DFT results

When Er substituting for Te in α-TeO$_2$ is calculated with DD-RSH-CAM, the minimum Er–O interatomic distance in charge state +3 is 2.20 Å, the displacement of Er from the lattice site in charge state +3 is 1.09 Å, the minimum Er–O interatomic distance in charge state +2 is 2.23 Å, the displacement of Er from the lattice site in charge state +2 is 0.93 Å, the minimum Er–O interatomic distance in charge state -1 is 2.15 Å and the displacement of Er from the lattice site in charge state -1 is 0.37 Å.